Calculated properties

At the DD-r2SCAN level, N replacing O paired with Y replacing Al in alpha-aluminum(III) oxide (lowest-energy structure taken separately for each charge) (remark: the supercell may bias an open shell's anisotropy; not checked against measurements) shows a lowest principal value of the force dipole tensor at defect charge q = 0 (positive when it dilates the crystal) of 18.6 eV, a median of the three elastic dipole tensor eigenvalues for the defect with charge 0 (positive when the crystal tends to expand) of 30.6 eV and a largest principal value of the elastic dipole tensor in charge state 0 (positive for lattice expansion) of 31.2 eV. At the r2SCAN+rVV10 level, the etch step (*O)3Si(CH3) + OH(g) → (*O)3Si(CH2•) + H2O(g) (OH• taking H) on α-cristobalite SiO2(101) with 4.9 single silanols per nm² (1.63 nm² cell) shows a O-H distance at the transition state (a bond that the reaction forms) of 1.52 Å and a scissile C–H bond length in the transition structure of 1.15 Å. According to r2SCAN, an In atom (neighbours O at 2.11, 2.11, 2.12, 2.18 and 2.18 Å; nearest metal Zn at 3.02 Å; 2.19 Å from the defect) at an O vacancy (charge +2; the missing O was bonded to 2 In and 2 Zn; nearest metals Zn at 2.1 Å, In at 2.2 Å, In at 2.3 Å, Zn at 2.4 Å and Zn at 3.2 Å) in In-Ga-Zn oxide (amorphous, 5:1:6 metal atomic ratio) (remark: such values missed their lab check, which had only other elements; a learned potential made the glass) has a ¹¹⁵In NQCC (C_Q) of 242 MHz and an EFG asymmetry parameter η of 0.66. At the HSE06 (relaxed in HSE06) level, a substitutional fluorine impurity (F_O) in amorphous In-Ga-Zn-O of composition In:Ga:Zn = 1:3:2 (O site coordinated by one Ga (1.79 Å), two Zn (1.94, 2.10 Å) and one In (2.41 Å) in the pristine host) (remark: a learned potential made the glass; not checked against measurements; one site in one model) shows a Fermi level, counted upwards from the conduction band minimum, at which the ion takes two electrons and parts into a neutral O vacancy and a distant ion (charge +1) of -0.06 eV. According to rev-vdW-DF2, the band of the symmetric C-H stretch of CH3 bonded to N (6 modes per cell) at the reacting site after the step C-H* + Hf(NMe2)4 → C-Hf(NMe2)3* + HNMe2 on diamond(111), with one H on each top C atom (0.9 nm² cell) (remark: the product may have lower forms) has a d<sub>avg</sub> of the bonds involved in the stretching mode of 1.111 Å. At the harmonic transition-state theory on r2SCAN+rVV10//rev-vdW-DF2 level, CH<sub>3</sub>CH<sub>2</sub>I* → C<sub>2</sub>H<sub>5</sub>* + I* on Ru(0001) precovered with 2.9 PF<sub>3</sub>/nm² (slab cell with a surface area of 1.02 nm²) (remark: the same calculation in rev-vdW-DF2 missed its lab check on clean surfaces' barriers; any barrier to entering the layer is left out) shows a log10 of the reactive sticking coefficient at 300 °C, neglecting site blocking by the layer of 0.0. According to LAK on r2SCAN geometries, an O atom (bonded to 2 Ga and 1 Zn at 1.80 to 2.10 Å) in amorphous GaZnO_x (Ga/Zn = 5/1) (defect-free quenched configuration #7) (remark: such values missed their lab check; a learned potential made the glass) has a ¹⁷O C_Q of 4.83 MHz. According to HSE06, gallium on the arsenic site near the HfO<sub>2</sub>/GaAs(110) interface (5.2 Å into the GaAs from interface 1, the upper (110) face of GaAs against HfO<sub>2</sub>, site bonded to 4 Ga) (remark: one site in one model; this method missed its lab check) has an isotropic part of the 69Ga hyperfine tensor at the atom with the largest spin, charge state +1 of -117.8 MHz. According to PBEsol + harmonic transition-state theory on rescaled r2SCAN geometries and vibrations, diffusion of interstitial N in W<sub>2</sub>C (tungsten hemicarbide) (P-31m) (ground state N_C with the C atom pushed out, fast direction lying in (001), p(NH<sub>3</sub>) = p(H<sub>2</sub>) = 1 bar, infinite dilution, compound formation suppressed) (remark: not checked against measurements; the lowest interstitial has a host atom off its site, which may take a high barrier to reach; in the undisturbed crystal it would dissolve less, bind to vacancies more strongly and perhaps move faster; one saddle of the network is mostly a move of host atoms, with an assumed prefactor; reaching this path from the most stable site may cost more) has a base-10 logarithm of the permeability in atoms per meter per second at 100 °C of -14.5, a base-10 logarithm of the permeability in atoms per meter per second at 400 °C of 2.2 and a base-10 logarithm of the permeability in atoms per meter per second at 800 °C of 10.2. According to PBEsol on rescaled r2SCAN geometries, He bound to the Pd vacancy in Pd<sub>2</sub>Si (dipalladium silicide) (P-62m) (lowest-energy Pd site, He coordinated by 5 Si and 12 Pd) (remark: not checked against measurements) has a binding energy of interstitial helium to the vacancy excluding ZPE (positive for attraction) of 1.73 eV and an E<sub>b</sub>(He–vacancy) for interstitial He (positive = bound, incl. r²SCAN ZPE) of 1.73 eV. At the G0W0@ωB97X-D3(BJ)//ωB97X-D3(BJ) level, gaseous TaHF (name: fluorohydridotantalum) (remark: not checked against measurements; a ground state's spin is unsure) shows an E<sub>B</sub> of occupied level 1 (numbered from the HOMO, degenerate levels grouped) of 7.7 eV, an E<sub>B</sub> of occupied level 2 (numbered from the HOMO, degenerate levels grouped) of 8.5 eV, an E<sub>B</sub> of occupied level 3 (numbered from the HOMO, degenerate levels grouped) of 11.0 eV, an E<sub>B</sub> of occupied level 4 (numbered from the HOMO, degenerate levels grouped) of 11.4 eV, an E<sub>B</sub> of occupied level 5 (numbered from the HOMO, degenerate levels grouped) of 15.3 eV and an E<sub>B</sub> of occupied level 6 (numbered from the HOMO, degenerate levels grouped) of 16.0 eV. According to PBEsol, (Na, In) co-doped layered hexagonal ZnO with 16.7% Na and 16.7% In on the cation sites, layers held flat (fully relaxed, single Zn<sub>32</sub>Na<sub>8</sub>In<sub>8</sub>O<sub>48</sub> SQS) (remark: not checked against measurements) has a cell parameter a of 3.545 Å and a c-axis lattice constant of 4.500 Å. According to ωB97M-V/SMD//B3LYP-D4, the second intermediate in the aqueous cleavage of the Si-O bond of Si(OH)3-OB(OH)2 (a cluster model of borosilicate glass) by two HF (3 further explicit waters, etchant at 1 mol/L, its parts already together, associative path; at this point: adduct) has a WBI of the Si–O bond to the leaving group of 0.35, an IAO partial charge of the central Si of 1.94 e, an IAO-derived partial atomic charge on the O being displaced of -0.71 e and a new-bond Si–F Wiberg index of 0.53. According to r2SCAN+rVV10, the reaction O-H* + Ga(iPr)3 → O-Ga(iPr)2* + C3H8 (first ligand exchange) on β-phase Ga<sub>2</sub>O<sub>3</sub>(010) surface after hydroxylation, with areal densities of 5.8 nm⁻² for terminal OH and 5.8 nm⁻² for bridging OH (in-plane supercell area 1.37 nm²) has a d_Ga-O (new bond, final state) of 1.89 Å. At the HSE06//r2SCAN+rVV10 level, initially bare GaN(10-10), after replacing 6.1 N per nm² by 3 F each (0.99 nm² cell) (remark: a rebuilt layer, which a real surface needn't reach) shows a change in vacuum level on surface modification, aligned to the potential in the slab interior of 2.98 eV. According to r2SCAN+rVV10, free-standing GeO<sub>2</sub> in the rutile structure (P42/mnm, (110) slab, thickness = 4 cation layers) (1 × (one O → 2 Cl) per face, 2×1 cell, 36 Å²) (remark: not checked against measurements) has a surface energy σ (mean of both faces, relative to the crystal and free HCl and H2O at 0 K) of 0.83 J/m2, an energy relative to bulk rutile (P42/mnm) and free HCl and H<sub>2</sub>O at 0 K of 231.9 meV per cation, a reaction energy relative to the bare film per O replaced by 2 Cl, consuming HCl and releasing H<sub>2</sub>O (negative if favorable) of -1.325 eV, an absolute vacuum-level difference between the two surfaces of 0.00 eV and an ionisation energy change ΔIE from the bare film (bulk band-edge reference, two-face average) of -0.10 eV. According to binary-encounter-Bethe (BEB) theory on G0W0 levels//ωB97X-D3(BJ), gaseous HfF4(CO) (name: carbonyltetrafluorohafnium) (remark: not checked against measurements) has a maximum of the total ionization cross section σ<sub>ion</sub>(E) for electron collisions of 10.9 Å² and an electron kinetic energy at the ionisation cross-section peak (E<sub>peak</sub>) of 111 eV. According to rev-vdW-DF2, an ordered monolayer of the carboxylic acid C13H10O2 (R-COOH → RCOO* + H*, R = biphenyl-4-yl, H* on a surface anion) on pristine (10-10) face of AlN (coverage 2.59 molecules nm⁻², 2 per surface cell) (remark: not checked against measurements) has an average reaction energy per adsorbate (uncoated surface and gas as reference, negative = favourable) of -5.10 eV and a reaction energy per unit area relative to the uncoated surface and gas-phase molecules (negative = favorable) of -13.2 eV/nm². At the G0W0@ωB97X-D3(BJ)//ωB97X-D3(BJ) level, gaseous ZnCl2(thf) (name: dichloro(tetrahydrofuran)zinc) (remark: not checked against measurements) shows an E<sub>B</sub> of occupied level 8 (numbered from the HOMO, degenerate levels grouped) of 14.1 eV, an E<sub>B</sub> of occupied level 9 (numbered from the HOMO, degenerate levels grouped) of 15.1 eV, an E<sub>B</sub> of occupied level 10 (numbered from the HOMO, degenerate levels grouped) of 15.7 eV, an E<sub>B</sub> of occupied level 11 (numbered from the HOMO, degenerate levels grouped) of 16.6 eV, an E<sub>B</sub> of occupied level 12 (numbered from the HOMO, degenerate levels grouped) of 17.3 eV and an E<sub>B</sub> of occupied level 13 (numbered from the HOMO, degenerate levels grouped) of 17.5 eV. According to PBEsol on r2SCAN geometries, La on Ti's site in TiN (Fm-3m) (remark: not checked against measurements) has a solution energy of La relative to bulk La and bulk Ti of 5.01 eV. At the ωB97M-V/C-PCM//B3LYP-D4 level, the breaking of the Ga-As bond in a cluster model of GaAs, Ga(OH)<sub>2</sub>(H<sub>2</sub>O)-AsH<sub>2</sub>, on reaction with H<sub>3</sub>PO<sub>4</sub> in the aqueous phase (3 extra explicit H2O, [etchant] = 1 M, incoming ligand coordinates to the metal first) (remark: this method missed its lab check; includes the metal's uptake of water; the metal may hold too few waters) shows a G<sub>rel</sub> of intermediate 2 after coordination of a new non-water ligand to the metal and before bond cleavage (25 °C, reference: separated reactants) of -1.7 kJ/mol. According to r2SCAN, an O atom (bonded to 3 In; 2.97 Å from the defect) at an O vacancy holding one H (charge +1; as H on metal; the missing O was bonded to 3 In and 1 Zn; nearest metals In at 1.8 Å, Zn at 2.0 Å, In at 2.2 Å, Ga at 3.5 Å and Zn at 3.7 Å) in In-Ga-Zn oxide (amorphous, 2:1:2 metal atomic ratio) (remark: not checked against measurements; a learned potential made the glass; includes a lasting rearrangement of the glass; without the cell's charged background, about 0.2 eV higher per unit of positive charge; with the core hole its sign may differ) has an initial-state chemical shift of the O 1s binding energy from its mean in the defect-free film of -0.46 eV and an O 1s binding energy shift in the initial-state approximation, relative to the same atom without the defect of 0.12 eV. At the r2SCAN level, a Ga atom (with a share of the trapped electrons; neighbours O at 1.96, 2.05, 2.05 and 2.16 Å; nearest metal Ga at 2.88 Å; 1.78 Å from the defect) at an O vacancy (charge 0; the missing O was bonded to 1 In and 2 Ga; nearest metals Ga at 1.8 Å, In at 1.8 Å, Ga at 2.6 Å, Ga at 3.3 Å and Ga at 3.3 Å) in In-Ga-Zn oxide (amorphous, 1:4:1 metal atomic ratio) (remark: a learned potential made the glass) shows a sphere-projected s population difference for the same atom (defective minus defect-free) of 0.11. According to optB88-vdW//rev-vdW-DF2, the surface reaction WO(C<sub>2</sub>H<sub>5</sub>)Cl<sub>3</sub>(ads) + H(ads) → WOCl<sub>3</sub>(ads) + C<sub>2</sub>H<sub>6</sub>(ads) on W(110) (remark: this method puts whole depositions too far uphill) has a reaction energy at infinite separation of the adsorbed species of -0.38 eV. At the binary-encounter-Bethe (BEB) theory on G0W0 levels//ωB97X-D3(BJ) level, gaseous AlMe(OAc) (name: (acetato)(methyl)aluminium) (remark: not checked against measurements) shows a total electron ionization cross section at 8 eV of 0.125 Å², a total electron ionization cross section at 10 eV of 0.523 Å², a total electron ionization cross section at 12 eV of 0.977 Å², a total electron ionization cross section at 15 eV of 2.23 Å², a total electron ionization cross section at 20 eV of 5.14 Å² and a total electron ionization cross section at 30 eV of 9.49 Å². According to RPBE on r2SCAN geometries, Ga diffusion by exchange with a vacancy in AlTi<sub>2</sub>N (P6<sub>3</sub>/mmc) (substitutional on the Al site, paired with V_Al) (remark: not checked against measurements) has an E<sub>b</sub>(solute–vacancy), with E<sub>b</sub> > 0 for attraction of 0.06 eV. At the r2SCAN + T-matrix level, As at an interstitial site in MgO (magnesium monoxide) (defect charge of -1) (remark: not checked against measurements; the defect's scattering is probably a little low; a charged defect's resonance can depend on the cell's size) shows a first (lowest) phonon-scattering resonance frequency, from phase shifts, whether sharp or broad of 3.0 THz. At the HSE06 level, Cd replacing Hf in monoclinic hafnium(IV) oxide (P2<sub>1</sub>/c) (charge -1, spin 1/2, about C1 symmetry, nucleus: O with 3 Hf at 2.07 to 2.15 Å, 2.39 Å from the atom with the most spin) (remark: this charge is never the stable one) shows a p-orbital spin population in the atom's PAW sphere of 0.161 electrons. According to r2SCAN, O vacancy with 2 added F atoms near the amorphous Al<sub>2</sub>O<sub>3</sub>/amorphous InGaZnO<sub>4</sub> interface (at a depth of 0.7 Å in amorphous InGaZnO<sub>4</sub> from interface 2) (remark: one site in one model; a lower structure may be missing; not checked against measurements) has an E<sub>B</sub> (bound if positive) relative to 2 separate interstitial F atoms at 6.3 Å in a-InGaZnO<sub>4</sub>, for E<sub>F</sub> = E<sub>VBM</sub>(a-InGaZnO<sub>4</sub>) of 3.36 eV. At the r2SCAN+rVV10 level, (0001)-oriented wurtzite Al<sub>0.67</sub>Sc<sub>0.33</sub>N between shorted (110)-oriented tungsten electrodes (8 cation planes thick, ordered alloy with zigzag chains of the rarer cation, bcc W strained to fit the film, abrupt single-domain model, with 1/3 N added for each outermost cation at its top interface, polarized away from the top interface) (remark: the same calculation in HSE06 missed its lab check) shows an electron SBH at the interface on the tail side of the polarization vector of 1.24 eV, a Φ<sub>n</sub> (P pointing toward the interface) of 1.49 eV, a hole barrier Φ<sub>h</sub> at the interface with negative bound polarization charge of 2.08 eV and a Φ<sub>p</sub> (P pointing toward the interface) of 1.83 eV. According to PBEsol, the band of the antisymmetric Si-Cl stretch of Cl bonded to Si (one mode per cell) at the reacting site after the step SiH2Cl2(g) → SiHCl2* + H* (at an adatom and the nearest rest atom (bare Si and bare Si)) on clean Si(111)-2×2 with adatoms (1.5 nm² cell) (remark: the product may have lower forms) has a d<sub>avg</sub> of the bonds involved in the stretching mode of 2.059 Å. According to r2SCAN, an O atom (bonded to 1 Ga and 3 Zn; 3.36 Å from the defect) at an O vacancy holding one H (charge -1; as H on metal; the missing O was bonded to 1 Ga and 3 Zn; nearest metals Zn at 1.7 Å, Ga at 1.9 Å, Zn at 1.9 Å, Zn at 2.0 Å and Zn at 3.5 Å) in amorphous GaZnO_x (Ga/Zn = 1/2) (remark: not checked against measurements; a learned potential made the glass; it may ionize in a larger cell; metals trap two of the electrons, and in HSE06 such forms are almost never as stable as charge +1; without the cell's charged background, about 0.2 eV higher per unit of positive charge; with the core hole its sign may differ) has an initial-state chemical shift of the O 1s binding energy from its mean in the defect-free film of -0.57 eV and an O 1s binding energy shift in the initial-state approximation, relative to the same atom without the defect of -0.26 eV.